Calculated properties

Pb3Mg2S3Se2 [R-3m, No. 166] | rSCAN (remark: doubtful: it includes the strain energy of another functional's geometry) | E_f -0.98 eV per atom
ScGaInAsS3 [Cm, No. 8] | LDA | E_f -0.81 eV per atom
CdBeSSe [P3m1] | PBEsol | E_f -0.64 eV per atom
hafnium tin sulfide HfSnS4 [C2/c, No. 15] | rev-vdW-DF2 | E_f -1.08 eV per atom
K2RbTeF [P4/mmm, No. 123] | PBEsol | E_f -1.70 eV per atom
intermetallic YPt2Cu [I4/mmm, No. 139] | r2SCAN | E_f -0.81 eV per atom
intermetallic NbZr4Zn3 [P4/mmm, No. 123] | LDA (remark: doubtful: it includes the strain energy of another functional's geometry) | E_f -0.21 eV per atom
TiZr2S3Se3 [P3m1] | LDA | E_f -1.44 eV per atom
Nb2IrPt5 [I4/mmm] | MACE-MPA-0 (machine-learned potential) | E_f -0.53 eV per atom
ordered In0.8Al0.2As [Imm2, No. 44] | SG4 | E_f -0.18 eV per atom
InHHfF6 [P1, No. 1] | WC (remark: doubtful: it includes the strain energy of another functional's geometry) | E_f -2.76 eV per atom
cobalt iron boride CoFeB2 [Amm2, No. 38] | WC (remark: doubtful: it includes the strain energy of another functional's geometry) | E_f -0.41 eV per atom